DFT results

- tetragonal GeO2, magnesium interstitial defect (Mg_i), in the q = +2 charge state: r²SCAN shortest Mg–O distance around Mg (×2) 1.84 Å, Mg–O bond-stretching force constant (2 nearest O neighbours) 14.5 eV/Å², Mg–O distance (3rd to 6th nearest O atoms) 2.03 Å, k_stretch(Mg–O) for the 3rd–6th nearest O 3.4 eV/Å²